La2CoNiO6 in R-3 / PBEsol / average DOS within approximately ±0.2 eV of the Fermi level 0.638 states/eV per atom / spin polarization around the Fermi energy -56.08 % / maximum spin magnetic moment on a single atom 0.923 μB
HfW2Si6 in C222 / r²SCAN (remark: doubtful: the average over energy may be far from the value at the Fermi level itself, and can even change the other way) / average DOS within approximately ±0.2 eV of the Fermi level 0.226 states/eV per atom
CaZnAl in P4/nmm / PBEsol / average DOS within approximately ±0.2 eV of the Fermi level 0.495 states/eV per atom / bulk resistivity × MFP, directional mean 14.09 10⁻¹⁶ Ω m² / in-plane ρ_0 × λ (⊥ c) 10.88 10⁻¹⁶ Ω m²
Pt5In in P-62m, +1.6% biaxial strain in (0001), no Poisson relaxation / vdW-DF-cx / average DOS within approximately ±0.2 eV of the Fermi level 1.129 states/eV per atom / total energy per atom referenced to zero strain 12.11 meV atom⁻¹ / average in-plane stress (σ_xx + σ_yy)/2 (tensile > 0) 7.272 GPa
HfRhSi2 in Pmn21 / HSE12s / average DOS within approximately ±0.2 eV of the Fermi level 0.298 states/eV per atom
YMgAl in P-62m / LAK / average DOS within approximately ±0.2 eV of the Fermi level 0.473 states/eV per atom
NbIrCuPt in Pmmm / HSE03 / average DOS within approximately ±0.2 eV of the Fermi level 0.711 states/eV per atom / mean Fermi speed 3.792 10⁵ m/s
HfZrV2Ge2 in I4mm / HISS / average DOS within approximately ±0.2 eV of the Fermi level 0.352 states/eV per atom / Hill shear modulus 96.47 GPa / VRH Young's modulus 243.9 GPa / elastic modulus C11 239.7 GPa / elastic modulus C12 178.1 GPa / elastic modulus C13 93.77 GPa
dicalcium cuprate in Immm, uniaxial [001] strain of +0.5% / TPSS / average DOS within approximately ±0.2 eV of the Fermi level 0.120 states/eV per atom
Lu3N2 in R-3m / r²SCAN+SOC / average DOS within approximately ±0.2 eV of the Fermi level 0.531 states/eV per atom
NbCrN in P4/nmm, +3% shear strain between [100] and [001] / LAK / average DOS within approximately ±0.2 eV of the Fermi level 0.368 states/eV per atom
Ni3C in R-3c, -1% uniaxial strain along [11-20] / r²SCAN+rVV10 / average DOS within approximately ±0.2 eV of the Fermi level 0.623 states/eV per atom / total energy per atom referenced to zero strain 0.499 meV atom⁻¹ / σ (uniaxial, tension positive) -1.652 GPa